Computed values

## amorphous Ga2O3, defect-free
r2SCAN ΔSCF results
remark: such values missed their lab check; a learned potential made the glass
change in the mean binding-energy difference O 1s less Ga 2p (relative to crystalline β-Ga2O3, mean over 4 quenched samples): -0.10 eV
change in the mean binding-energy difference O 1s less Ga 2p (relative to crystalline β-Ga2O3, lowest of 4 quenched samples): -0.12 eV
change in the mean binding-energy difference O 1s less Ga 2p (relative to crystalline β-Ga2O3, highest of 4 quenched samples): -0.08 eV
1σ spread of the change in the mean binding energy difference (O 1s − Ga 2p) across 4 quenched samples: 0.02 eV

## amorphous mixed oxide of indium, gallium and zinc in the atomic proportions 3:1:1, in the absence of defects
LAK ΔSCF on r2SCAN geometries results
remark: such values missed their lab check; a learned potential made the glass
change in the mean binding-energy difference O 1s less Ga 2p (relative to crystalline β-Ga2O3, mean over 4 quenched samples): -0.41 eV
change in the mean binding-energy difference O 1s less Ga 2p (relative to crystalline β-Ga2O3, lowest of 4 quenched samples): -0.43 eV
change in the mean binding-energy difference O 1s less Ga 2p (relative to crystalline β-Ga2O3, highest of 4 quenched samples): -0.36 eV
1σ spread of the change in the mean binding energy difference (O 1s − Ga 2p) across 4 quenched samples: 0.03 eV
change in the mean binding-energy difference O 1s less In 3d (relative to crystalline In2O3, mean over 4 quenched samples): -0.01 eV
change in the mean binding-energy difference O 1s less In 3d (relative to crystalline In2O3, lowest of 4 quenched samples): -0.07 eV